First-principles data

We ran hybrid DFT (HSE06) on a vacancy–Si defect pair (V_{B}–Si_{B}) in c-BN (in its lowest form at each charge) (remark: not checked against measurements) and found that its change in defect formation energy at -1.5% volumetric strain under hydrostatic deformation, charge state -2, Fermi level at the VBM is 344 meV, its change in defect formation energy at +1.5% volumetric strain under hydrostatic deformation, charge state -2, Fermi level at the VBM is -348 meV, its change in defect formation energy at -2% biaxial strain in the (001) plane, most favorable orientation, charge state -2, Fermi level at the VBM is 351 meV, its change in defect formation energy at +2% biaxial strain in the (001) plane, most favorable orientation, charge state -2, Fermi level at the VBM is -1177 meV, its formation enthalpy change of the defect in charge state -2 with uniaxial loading along [110] to -1% strain, preferred orientation, Fermi energy at the valence-band edge is 11 meV and its formation enthalpy change of the defect in charge state -2 with uniaxial loading along [110] to +1% strain, preferred orientation, Fermi energy at the valence-band edge is -316 meV.

We ran transition-state theory with Eckart tunneling on ωB97M-V//ωB97X-D3(BJ) on the gas-phase ligand exchange SiHI2CH2CH3 + Zn(C2H5)2 → SiI2(CH2CH3)2 + ZnH(C2H5) (remark: not checked against measurements) and found that its decadic logarithm of the reaction rate constant in cm³ per molecule per second at 100 °C in the high-pressure limit is -31.7, its decadic logarithm of the reaction rate constant in cm³ per molecule per second at 200 °C in the high-pressure limit is -28.5, its decadic logarithm of the reaction rate constant in cm³ per molecule per second at 300 °C in the high-pressure limit is -26.4 and its decadic logarithm of the reaction rate constant in cm³ per molecule per second at 400 °C in the high-pressure limit is -24.9.

When Ar on Ru's site near Ru on Al's site in RuAl (#221) is calculated with DFT (PBEsol) (remark: not checked against measurements; may not be converged with the cell's size; it's magnetic in only some functionals), the formation energy relative to that of Ar on Al's site is -0.21 eV.

We ran DFT (r2SCAN) on an O atom (bonded to 2 In and 2 Zn; 3.08 Å from the defect) at an O vacancy holding two H (charge +2; as one H on metal and a hydroxyl; the missing O was bonded to 1 In, 1 Ga and 2 Zn; nearest metals Ga at 1.9 Å, Zn at 2.0 Å, In at 2.6 Å, Ga at 3.3 Å and Zn at 3.5 Å) in a-In–Ga–Zn–O with cation ratio In:Ga:Zn = 1:1:4 (remark: such values missed their lab check; a learned potential made the glass; the structure isn't a minimum in HSE06; the sign means little, as η is near 1) and found that its C_Q (e²qQ/h) of ¹⁷O is -2.39 MHz and its quadrupolar asymmetry parameter ηQ is 0.98.